Computed values

RPBE run on CdHgSTe (P4/mmm) finished: volume = 25 Å³/atom
DFT-PBE run on PdNi3 (Cmmm) finished: polycrystalline longitudinal sound velocity = 5.518 km s⁻¹, polycrystalline transverse sound velocity = 2.916 km s⁻¹, Debye temperature from elastic wave velocities = 422.1 K